Computed values

Formula & Symmetry & Case & Method & Result \\
\hline
orthorhombic ordered SnS1.5Se0.5 & #46 & +2% (001) biaxial strain & PBEsol & distance from tin to the furthest atom in its first coordination sphere 2.714 angstrom; ε⊥ (normal to the (001) plane) -0.880 % \\
orthorhombic ordered Sn0.125Ge0.875 & #38 & -2% uniaxial strain parallel to [100] & PBEsol & distance from tin to the furthest atom in its first coordination sphere 2.595 angstrom; mean transverse normal strain 0.531 % \\
orthorhombic Li7Sn2 & #65 & - & r2SCAN & distance from tin to the furthest atom in its first coordination sphere 3.425 angstrom \\
SnSi2O6 & C2 & -1.5% uniaxial strain along [100] & PBE & distance from tin to the furthest atom in its first coordination sphere 1.953 angstrom; mean transverse normal strain 0.375 % \\
orthorhombic Mo3Fe3Sn2 & #38 & - & PBEsol & distance from tin to the furthest atom in its first coordination sphere 2.932 angstrom \\
orthorhombic ordered FeSn0.25Ge1.75 & #38 & - & PBEsol & distance from tin to the furthest atom in its first coordination sphere 3.160 angstrom \\
monoclinic Sn3GeSi2N8 & #6 & -2.25% (001) biaxial strain & PBE & distance from tin to the furthest atom in its first coordination sphere 2.100 angstrom; ε⊥ (normal to the (001) plane) 1.694 % \\
Rb2SnO2 & P212121 & -1% biaxial strain in the (001) plane & PBE & distance from tin to the furthest atom in its first coordination sphere 2.114 angstrom; ε⊥ (normal to the (001) plane) 0.299 % \\
alpha-SnSe & #62 & - & rev-vdW-DF2 & distance from tin to the furthest atom in its first coordination sphere 2.833 angstrom \\
SnGe3Se4 & Pm & -0.75% biaxial strain in the (001) plane & rev-vdW-DF2 & distance from tin to the furthest atom in its first coordination sphere 2.813 angstrom; ε⊥ (normal to the (001) plane) 0.294 % \\
orthorhombic GeSi4C4Sn & #44 & +1.5% (001) biaxial strain & PBEsol & distance from tin to the furthest atom in its first coordination sphere 2.160 angstrom; ε⊥ (normal to the (001) plane) -1.334 % \\
monoclinic HfSnS2Se2 & #10 & +3% (100) biaxial strain & PBE+D3(BJ) & distance from tin to the furthest atom in its first coordination sphere 2.761 angstrom; ε⊥ (normal to the (100) plane) -2.358 % \\
orthorhombic ordered Sn0.3125Ge0.6875 & #25 & - & PBEsol & distance from tin to the furthest atom in its first coordination sphere 2.661 angstrom \\
monoclinic ordered Ge0.375Sn0.375Si0.25 & #8 & external pressure of 1.5 GPa & PBE & distance from tin to the furthest atom in its first coordination sphere 2.864 angstrom; dilatation ΔV/V -2.869 % \\
monoclinic In6Sn & #12 & +1.5% (001) biaxial strain & PBEsol & distance from tin to the furthest atom in its first coordination sphere 3.442 angstrom \\
orthorhombic CaPtCdSn & #38 & - & PBEsol & distance from tin to the furthest atom in its first coordination sphere 3.501 angstrom \\